Relaxed structures from a DFT study of interstitial Mg at the threading edge (a-type) dislocation in AlN (P63mc)

They can include metastable forms and reference structures, such as a clean host or a free molecule. Learned potentials proposed many of the starting structures, and made any amorphous part.

The defect in the dipole's cell (Al340MgN340, charge -2), relaxed in r2SCAN:
681
Lattice="26.4386 0 -0.0002 1.6211 26.9622 -0.0001 0 0 9.9566" pbc="T T T"
Al 26.369 19.306 0
N 19.679 21.828 1.739
N 8.983 9.047 1.825
N 19.279 16.425 1.845
N 20.767 19.008 1.786
N 23.589 19.024 1.824
N 18.598 24.668 1.85
N 18.923 0.141 1.898
N 22.23 0.165 1.9
N 25.541 0.294 1.897
N 15.564 0.381 1.896
N 2.411 0.459 1.897
N 5.71 0.62 1.898
N 12.255 0.571 1.895
N 8.98 0.678 1.898
N 20.575 2.801 1.895
N 23.819 2.837 1.898
N 17.331 2.876 1.897
N 0.661 2.958 1.898
N 3.973 3.127 1.9
N 14.018 3.071 1.899
N 7.325 3.321 1.902
N 10.667 3.295 1.902
N 19.014 5.501 1.894
N 22.188 5.472 1.894
N 25.379 5.528 1.897
N 15.812 5.614 1.9
N 2.172 5.661 1.902
N 12.525 5.836 1.908
N 5.471 5.877 1.91
N 8.982 6.243 1.936
N 20.66 8.179 1.886
N 23.721 8.184 1.887
N 17.619 8.264 1.886
N 26.775 8.281 1.889
N 14.628 8.436 1.883
N 3.337 8.467 1.885
N 11.751 8.718 1.861
N 6.209 8.755 1.86
N 19.21 10.943 1.877
N 22.189 10.885 1.877
N 25.172 10.945 1.881
N 1.683 11.118 1.883
N 16.267 11.108 1.878
N 13.366 11.341 1.874
N 4.587 11.366 1.877
N 7.485 11.605 1.863
N 10.478 11.595 1.862
N 20.712 13.614 1.864
N 23.663 13.609 1.87
N 17.788 13.778 1.869
N 26.591 13.773 1.877
N 3.06 14.013 1.882
N 14.882 14 1.874
N 5.987 14.218 1.876
N 11.965 14.21 1.873
N 8.978 14.286 1.873
N 22.185 16.269 1.853
N 25.09 16.408 1.865
N 1.544 16.67 1.882
N 16.383 16.665 1.867
N 4.483 16.862 1.882
N 13.455 16.86 1.874
N 7.47 16.962 1.88
N 10.474 16.961 1.877
N 17.926 19.31 1.851
N 26.416 19.323 1.883
N 2.923 19.505 1.883
N 14.995 19.516 1.867
N 5.93 19.622 1.884
N 12 19.63 1.877
N 8.968 19.665 1.882
N 24.53 21.91 1.85
N 16.705 22.126 1.851
N 27.597 22.092 1.878
N 4.273 22.233 1.887
N 7.402 22.319 1.888
N 10.525 22.332 1.885
N 13.631 22.265 1.876
N 22.371 24.428 1.867
N 25.659 24.59 1.901
N 2.504 24.765 1.894
N 15.389 24.833 1.885
N 5.752 24.909 1.894
N 8.97 24.984 1.893
N 12.173 24.96 1.889
Mg 20.418 23.645 2.423
Al 18.943 1.95 2.471
Al 22.2 1.953 2.477
Al 25.481 2.075 2.478
Al 2.348 2.241 2.479
Al 15.639 2.154 2.477
Al 5.676 2.416 2.478
Al 12.313 2.364 2.476
Al 8.993 2.484 2.477
Al 20.592 4.596 2.478
Al 23.792 4.627 2.481
Al 0.583 4.742 2.483
Al 17.394 4.67 2.478
Al 3.859 4.906 2.485
Al 14.132 4.851 2.483
Al 7.227 5.107 2.501
Al 10.787 5.075 2.507
Al 19.111 7.296 2.482
Al 22.19 7.267 2.482
Al 25.277 7.32 2.485
Al 1.907 7.446 2.489
Al 16.059 7.406 2.485
Al 4.904 7.634 2.49
Al 13.062 7.598 2.488
Al 7.72 7.932 2.497
Al 10.229 7.905 2.493
Al 20.683 9.972 2.48
Al 23.696 9.977 2.482
Al 17.69 10.06 2.48
Al 26.697 10.075 2.485
Al 14.74 10.236 2.48
Al 3.216 10.261 2.485
Al 6.115 10.523 2.481
Al 11.839 10.494 2.478
Al 8.979 10.742 2.478
Al 19.21 12.733 2.475
Al 22.186 12.671 2.476
Al 25.167 12.733 2.481
Al 1.67 12.913 2.483
Al 16.276 12.906 2.475
Al 13.366 13.131 2.478
Al 4.581 13.151 2.483
Al 10.456 13.345 2.483
Al 7.497 13.353 2.485
Al 20.694 15.394 2.468
Al 23.67 15.388 2.476
Al 17.776 15.571 2.47
Al 26.598 15.563 2.48
Al 3.063 15.806 2.484
Al 14.871 15.796 2.474
Al 5.998 15.992 2.485
Al 11.944 15.985 2.48
Al 8.973 16.055 2.483
Al 22.187 18.039 2.461
Al 19.285 18.202 2.474
Al 25.06 18.192 2.474
Al 1.495 18.468 2.486
Al 16.414 18.463 2.467
Al 4.451 18.647 2.484
Al 13.475 18.648 2.474
Al 7.459 18.743 2.482
Al 10.479 18.743 2.479
Al 20.929 20.769 2.517
Al 18.144 21.097 2.458
Al 26.117 21.106 2.477
Al 2.747 21.287 2.476
Al 15.142 21.305 2.465
Al 5.856 21.406 2.477
Al 12.067 21.416 2.472
Al 8.968 21.451 2.476
Al 24.032 23.639 2.465
Al 16.994 23.904 2.452
Al 27.343 23.858 2.471
Al 4.158 24.013 2.474
Al 7.376 24.106 2.474
Al 10.568 24.12 2.472
Al 13.76 24.051 2.466
Al 22.221 26.199 2.465
Al 18.806 26.386 2.467
Al 25.534 26.364 2.472
Al 2.411 26.541 2.475
Al 15.498 26.616 2.466
Al 5.71 26.696 2.475
Al 8.976 26.779 2.474
Al 12.222 26.753 2.471
Al 23.274 20.759 2.592
N 7.689 7.839 4.347
N 10.261 7.821 4.347
N 8.978 10.712 4.334
N 20.682 15.357 4.344
N 22.15 17.993 4.313
N 25.094 18.125 4.347
N 19.311 18.191 4.342
N 18.94 1.986 4.384
N 22.198 1.97 4.39
N 25.484 2.103 4.387
N 15.639 2.176 4.388
N 2.351 2.272 4.388
N 5.681 2.444 4.393
N 12.305 2.394 4.391
N 8.991 2.508 4.392
N 20.595 4.611 4.383
N 23.793 4.641 4.384
N 17.394 4.688 4.384
N 0.58 4.761 4.386
N 3.855 4.929 4.39
N 14.134 4.871 4.39
N 7.238 5.137 4.397
N 10.761 5.113 4.398
N 19.116 7.293 4.375
N 22.191 7.266 4.376
N 25.274 7.319 4.377
N 1.893 7.439 4.375
N 16.071 7.397 4.373
N 4.872 7.609 4.368
N 13.092 7.573 4.367
N 17.684 10.043 4.369
N 20.681 9.959 4.369
N 23.699 9.964 4.37
N 26.704 10.059 4.372
N 3.223 10.239 4.372
N 14.734 10.214 4.369
N 6.119 10.493 4.36
N 11.834 10.465 4.359
N 22.186 12.648 4.361
N 19.197 12.707 4.36
N 25.179 12.71 4.366
N 1.69 12.884 4.371
N 16.26 12.882 4.365
N 4.597 13.127 4.369
N 13.35 13.107 4.365
N 7.505 13.332 4.358
N 10.446 13.323 4.357
N 23.675 15.357 4.352
N 17.766 15.549 4.357
N 26.625 15.524 4.365
N 3.081 15.782 4.372
N 14.858 15.773 4.363
N 6.009 15.974 4.368
N 8.973 16.04 4.365
N 11.933 15.966 4.364
N 1.506 18.446 4.374
N 16.417 18.446 4.353
N 4.46 18.635 4.374
N 13.471 18.634 4.365
N 7.462 18.734 4.373
N 10.477 18.733 4.37
N 23.308 20.627 4.425
N 18.191 21.108 4.352
N 26.135 21.106 4.387
N 2.757 21.289 4.384
N 15.15 21.301 4.369
N 5.861 21.409 4.381
N 12.068 21.416 4.374
N 8.969 21.453 4.378
N 24.016 23.655 4.406
N 17.006 23.915 4.378
N 27.346 23.885 4.39
N 4.162 24.034 4.386
N 7.378 24.121 4.384
N 10.568 24.133 4.381
N 13.762 24.065 4.378
N 22.187 26.23 4.395
N 18.827 26.417 4.385
N 25.534 26.396 4.388
N 2.417 26.575 4.387
N 15.493 26.644 4.381
N 5.715 26.724 4.388
N 8.977 26.801 4.386
N 12.218 26.775 4.384
N 20.403 23.63 4.512
Al 18.92 0.154 4.948
Al 12.543 5.837 4.944
Al 5.454 5.883 4.944
Al 8.984 6.294 4.864
Al 8.982 8.988 4.947
Al 22.171 16.274 4.946
Al 17.98 19.325 4.94
Al 22.202 0.144 4.958
Al 25.526 0.305 4.965
Al 15.594 0.361 4.955
Al 2.405 0.482 4.967
Al 5.71 0.638 4.965
Al 12.268 0.581 4.96
Al 8.986 0.69 4.962
Al 20.573 2.806 4.961
Al 23.811 2.842 4.964
Al 17.334 2.885 4.959
Al 0.653 2.975 4.966
Al 3.968 3.148 4.964
Al 14.03 3.079 4.96
Al 7.326 3.341 4.957
Al 10.672 3.314 4.956
Al 19.019 5.503 4.963
Al 22.188 5.476 4.965
Al 25.371 5.534 4.965
Al 15.825 5.617 4.959
Al 2.157 5.67 4.962
Al 20.661 8.175 4.968
Al 23.719 8.182 4.969
Al 17.623 8.255 4.967
Al 26.769 8.275 4.971
Al 14.637 8.42 4.968
Al 3.329 8.453 4.972
Al 6.212 8.718 4.962
Al 11.749 8.683 4.961
Al 19.205 10.933 4.967
Al 22.188 10.878 4.969
Al 25.175 10.936 4.971
Al 1.691 11.102 4.973
Al 16.261 11.093 4.967
Al 4.597 11.345 4.971
Al 13.357 11.321 4.966
Al 7.495 11.578 4.968
Al 10.467 11.567 4.966
Al 20.706 13.606 4.963
Al 23.664 13.603 4.967
Al 17.783 13.772 4.963
Al 26.603 13.755 4.972
Al 3.071 13.995 4.971
Al 14.873 13.986 4.964
Al 5.998 14.201 4.972
Al 11.954 14.192 4.968
Al 8.978 14.272 4.969
Al 19.295 16.442 4.961
Al 25.097 16.386 4.969
Al 1.545 16.657 4.97
Al 16.39 16.66 4.957
Al 4.487 16.85 4.974
Al 13.454 16.848 4.965
Al 7.473 16.953 4.972
Al 10.474 16.952 4.969
Al 23.568 18.969 4.973
Al 20.838 19.191 4.958
Al 26.376 19.312 4.963
Al 2.908 19.498 4.975
Al 15.021 19.509 4.961
Al 5.926 19.618 4.974
Al 12.011 19.624 4.968
Al 8.971 19.662 4.971
Al 19.976 21.793 5.004
Al 24.42 21.86 5.008
Al 16.78 22.126 4.965
Al 27.569 22.096 4.98
Al 4.263 22.239 4.974
Al 7.402 22.325 4.971
Al 10.535 22.335 4.967
Al 13.659 22.267 4.964
Al 22.167 24.348 4.961
Al 18.78 24.581 4.962
Al 25.606 24.588 4.961
Al 2.486 24.783 4.969
Al 15.436 24.837 4.955
Al 5.748 24.925 4.968
Al 8.974 24.996 4.966
Al 12.189 24.968 4.962
N 11.751 8.717 6.839
N 6.209 8.754 6.838
N 8.983 9.047 6.803
N 7.486 11.606 6.841
N 10.478 11.595 6.84
N 20.711 13.606 6.842
N 23.668 13.596 6.845
N 22.195 16.224 6.811
N 25.097 16.393 6.849
N 19.303 16.452 6.842
N 16.394 16.676 6.845
N 23.592 18.949 6.833
N 20.903 19.098 6.821
N 17.976 19.333 6.821
N 15.019 19.514 6.848
N 22.209 0.133 6.876
N 18.922 0.154 6.87
N 25.53 0.279 6.877
N 15.576 0.363 6.868
N 2.407 0.454 6.876
N 5.709 0.618 6.877
N 12.261 0.566 6.874
N 8.982 0.675 6.877
N 20.575 2.799 6.873
N 23.814 2.827 6.876
N 17.331 2.876 6.875
N 0.658 2.952 6.877
N 3.972 3.124 6.878
N 14.021 3.065 6.876
N 7.325 3.319 6.881
N 10.669 3.293 6.88
N 19.015 5.5 6.873
N 22.189 5.47 6.872
N 25.378 5.524 6.875
N 15.812 5.613 6.878
N 2.171 5.658 6.88
N 12.527 5.834 6.886
N 5.47 5.876 6.888
N 8.982 6.243 6.914
N 20.66 8.178 6.864
N 23.721 8.182 6.866
N 17.619 8.263 6.864
N 26.775 8.278 6.867
N 14.629 8.437 6.862
N 3.337 8.466 6.863
N 19.209 10.941 6.855
N 22.189 10.881 6.855
N 25.174 10.939 6.858
N 1.685 11.116 6.862
N 16.268 11.111 6.857
N 13.367 11.343 6.853
N 4.588 11.366 6.856
N 17.794 13.789 6.85
N 26.594 13.767 6.857
N 3.06 14.013 6.86
N 14.885 14.005 6.853
N 5.987 14.219 6.855
N 11.966 14.211 6.851
N 8.979 14.286 6.852
N 1.544 16.67 6.86
N 4.483 16.864 6.86
N 13.46 16.862 6.852
N 7.471 16.963 6.858
N 10.477 16.962 6.856
N 26.4 19.316 6.852
N 2.916 19.507 6.861
N 5.929 19.622 6.863
N 12.01 19.629 6.857
N 8.971 19.665 6.861
N 24.331 21.846 6.911
N 19.904 21.926 6.862
N 16.782 22.112 6.856
N 27.537 22.078 6.879
N 4.257 22.229 6.871
N 7.4 22.318 6.868
N 10.532 22.33 6.865
N 13.657 22.261 6.861
N 22.201 24.357 6.902
N 18.715 24.635 6.879
N 25.615 24.559 6.877
N 2.49 24.755 6.875
N 15.419 24.825 6.863
N 5.748 24.906 6.873
N 8.972 24.982 6.872
N 12.182 24.956 6.869
Al 18.944 1.958 7.45
Al 15.642 2.146 7.45
Al 20.699 15.385 7.439
Al 23.676 15.368 7.448
Al 17.792 15.593 7.44
Al 14.881 15.804 7.449
Al 22.172 17.971 7.411
Al 19.394 18.286 7.389
Al 16.464 18.48 7.435
Al 13.493 18.651 7.45
Al 22.997 20.584 7.43
Al 18.344 21.114 7.378
Al 15.193 21.301 7.433
Al 12.082 21.416 7.449
Al 20.354 23.611 7.386
Al 17.028 23.889 7.423
Al 13.777 24.048 7.442
Al 22.179 26.198 7.44
Al 18.825 26.404 7.436
Al 15.506 26.61 7.444
Al 12.225 26.75 7.449
Al 22.193 1.938 7.451
Al 25.477 2.066 7.456
Al 2.346 2.237 7.458
Al 5.676 2.414 7.457
Al 12.315 2.361 7.454
Al 8.993 2.482 7.456
Al 20.594 4.594 7.456
Al 23.79 4.621 7.458
Al 0.581 4.738 7.461
Al 17.393 4.67 7.457
Al 14.133 4.849 7.461
Al 3.858 4.904 7.464
Al 7.227 5.106 7.48
Al 10.788 5.073 7.485
Al 19.111 7.295 7.46
Al 22.19 7.265 7.46
Al 25.277 7.317 7.463
Al 1.907 7.444 7.467
Al 16.058 7.406 7.463
Al 4.905 7.633 7.469
Al 13.063 7.598 7.466
Al 7.72 7.931 7.475
Al 10.229 7.905 7.472
Al 20.682 9.971 7.458
Al 23.697 9.974 7.46
Al 17.69 10.06 7.458
Al 26.699 10.072 7.463
Al 14.741 10.238 7.458
Al 3.217 10.259 7.464
Al 6.116 10.523 7.459
Al 11.84 10.494 7.456
Al 8.98 10.742 7.457
Al 19.209 12.732 7.452
Al 22.187 12.666 7.453
Al 25.17 12.725 7.459
Al 1.673 12.91 7.462
Al 16.28 12.913 7.452
Al 13.369 13.134 7.455
Al 4.582 13.152 7.461
Al 10.457 13.346 7.461
Al 7.498 13.354 7.463
Al 26.605 15.556 7.46
Al 3.064 15.808 7.461
Al 5.999 15.993 7.463
Al 11.949 15.987 7.457
Al 8.975 16.056 7.461
Al 25.075 18.168 7.465
Al 1.487 18.471 7.457
Al 4.447 18.65 7.461
Al 7.459 18.744 7.46
Al 10.485 18.744 7.457
Al 26.024 21.077 7.458
Al 2.718 21.284 7.457
Al 5.849 21.406 7.457
Al 8.97 21.451 7.455
Al 23.974 23.622 7.452
Al 27.32 23.851 7.453
Al 4.151 24.011 7.454
Al 7.375 24.105 7.454
Al 10.572 24.119 7.45
Al 25.519 26.345 7.451
Al 2.405 26.534 7.455
Al 5.708 26.694 7.454
Al 8.977 26.778 7.453
N 4.872 7.609 9.346
N 13.092 7.575 9.345
N 7.688 7.839 9.325
N 10.261 7.821 9.325
N 17.683 10.042 9.347
N 20.68 9.958 9.347
N 23.7 9.963 9.349
N 14.733 10.215 9.347
N 6.119 10.493 9.338
N 11.833 10.465 9.337
N 8.977 10.712 9.312
N 22.187 12.644 9.339
N 19.195 12.705 9.338
N 25.185 12.703 9.344
N 1.689 12.889 9.35
N 16.26 12.884 9.342
N 4.597 13.127 9.347
N 13.349 13.108 9.343
N 7.504 13.332 9.336
N 10.446 13.323 9.335
N 20.685 15.346 9.323
N 23.691 15.334 9.33
N 26.618 15.537 9.345
N 17.764 15.555 9.329
N 3.079 15.784 9.35
N 14.858 15.775 9.339
N 6.008 15.975 9.346
N 8.972 16.04 9.343
N 11.933 15.966 9.341
N 22.203 17.9 9.287
N 19.329 18.213 9.288
N 25.062 18.162 9.336
N 1.492 18.447 9.349
N 16.438 18.451 9.329
N 13.477 18.633 9.341
N 10.478 18.734 9.347
N 22.913 20.664 9.283
N 18.27 21.089 9.291
N 15.172 21.292 9.338
N 17.005 23.909 9.338
N 18.819 26.466 9.348
N 18.941 1.996 9.364
N 22.2 1.974 9.362
N 25.483 2.099 9.364
N 15.634 2.187 9.361
N 2.35 2.269 9.366
N 5.68 2.443 9.371
N 12.304 2.394 9.368
N 8.991 2.508 9.37
N 20.597 4.614 9.361
N 23.793 4.642 9.361
N 17.393 4.692 9.362
N 0.58 4.76 9.364
N 3.854 4.928 9.368
N 14.132 4.875 9.367
N 7.238 5.137 9.375
N 10.761 5.113 9.375
N 19.115 7.294 9.353
N 22.192 7.267 9.354
N 25.275 7.319 9.355
N 1.894 7.438 9.353
N 16.07 7.398 9.351
N 26.705 10.057 9.351
N 3.223 10.24 9.35
N 4.453 18.636 9.352
N 7.46 18.735 9.351
N 26.016 21.076 9.357
N 2.719 21.284 9.359
N 5.85 21.408 9.358
N 12.074 21.414 9.35
N 8.968 21.452 9.355
N 20.367 23.706 9.365
N 23.985 23.656 9.361
N 27.325 23.874 9.365
N 4.155 24.03 9.364
N 7.376 24.12 9.361
N 10.569 24.132 9.358
N 13.766 24.062 9.353
N 22.183 26.256 9.359
N 25.526 26.386 9.365
N 2.412 26.567 9.365
N 15.495 26.645 9.359
N 5.713 26.721 9.366
N 8.977 26.8 9.364
N 12.218 26.774 9.362
Al 8.984 6.294 9.842
Al 18.921 0.172 9.936
Al 22.206 0.156 9.941
Al 25.523 0.302 9.943
Al 15.582 0.386 9.943
Al 2.402 0.478 9.945
Al 5.709 0.636 9.943
Al 12.267 0.583 9.938
Al 8.985 0.689 9.94
Al 20.576 2.811 9.94
Al 23.812 2.844 9.942
Al 17.332 2.89 9.938
Al 0.652 2.974 9.943
Al 3.967 3.147 9.942
Al 14.026 3.085 9.939
Al 7.325 3.34 9.935
Al 10.671 3.315 9.934
Al 19.02 5.504 9.941
Al 22.189 5.477 9.943
Al 25.372 5.534 9.943
Al 15.824 5.619 9.937
Al 2.157 5.669 9.94
Al 12.542 5.839 9.922
Al 5.454 5.882 9.922
Al 20.661 8.175 9.946
Al 23.719 8.181 9.947
Al 17.623 8.255 9.946
Al 26.77 8.275 9.949
Al 14.636 8.421 9.946
Al 3.329 8.453 9.95
Al 6.212 8.718 9.94
Al 11.749 8.684 9.939
Al 8.981 8.988 9.926
Al 19.204 10.931 9.946
Al 22.188 10.875 9.947
Al 16.26 11.094 9.944
Al 4.597 11.346 9.949
Al 13.356 11.321 9.944
Al 7.495 11.578 9.946
Al 10.466 11.567 9.945
Al 20.704 13.595 9.943
Al 23.672 13.588 9.948
Al 17.781 13.772 9.938
Al 26.6 13.762 9.949
Al 3.072 13.996 9.95
Al 14.872 13.986 9.942
Al 5.998 14.202 9.95
Al 11.953 14.192 9.946
Al 8.978 14.272 9.947
Al 22.193 16.209 9.948
Al 19.29 16.425 9.921
Al 25.086 16.403 9.947
Al 16.387 16.661 9.934
Al 13.453 16.847 9.943
Al 10.474 16.952 9.947
Al 20.877 18.914 9.93
Al 23.522 19.022 9.925
Al 17.989 19.318 9.928
Al 15.026 19.503 9.936
Al 12.013 19.623 9.944
Al 8.97 19.662 9.949
Al 24.264 21.837 9.923
Al 19.747 22.046 9.915
Al 16.781 22.117 9.916
Al 27.508 22.079 9.943
Al 4.244 22.234 9.948
Al 7.397 22.323 9.947
Al 10.536 22.334 9.943
Al 13.666 22.263 9.936
Al 22.23 24.407 9.947
Al 18.701 24.678 9.945
Al 2.477 24.773 9.947
Al 15.429 24.838 9.936
Al 5.744 24.921 9.946
Al 8.973 24.994 9.943
Al 12.189 24.967 9.939
Al 25.178 10.932 9.95
Al 1.69 11.104 9.951
Al 1.545 16.658 9.95
Al 4.486 16.85 9.952
Al 7.472 16.953 9.95
Al 2.899 19.496 9.954
Al 5.923 19.617 9.952
Al 25.597 24.576 9.95
